1. amorphous phase of In-Ga-Zn-O with 1:2:1 cation stoichiometry, In atom (bonded to 6 O at 2.06 to 2.61 Å), no defects, quench #1: r2SCAN with semicore states (remark: such values missed their lab check, which had only other elements; a learned potential made the glass) quadrupole coupling C_Q of ¹¹⁵In 248 MHz
2. (001)-oriented TiO2/HfO2 superlattice in the rutile structure, P21/c symmetry, alternating blocks of 2 and 1 cation planes, mechanically free: DD-PBE0 on r2SCAN+rVV10 geometries (remark: not checked against measurements; the rutile cell can't hold a distortion that may lower it; functionals give different space groups) computed band gap 3.60 eV
3. the gas-phase reaction Mg(OMe)2 + H2O → Mg(OH)(OMe) + MeOH: CCSD(T)//PBE0-D3(BJ) (remark: not checked against measurements; the saddle lies below the separated products; the reactants first form a complex; the barrier from the reactants' complex may be much higher) activation enthalpy at 298 K (one step, from separated reactants) -79.6 kJ/mol
4. monoclinic Ga2O3, Ti_Ga–O_i complex, lowest-energy configuration for each charge state: DFT (r2SCAN) (remark: the pair may not be bound; not checked against measurements) relaxation volume (charge +2, Fermi level at the valence band top) 8.7 Å³, relaxation volume (charge +2, Fermi level at the conduction band bottom) 23.1 Å³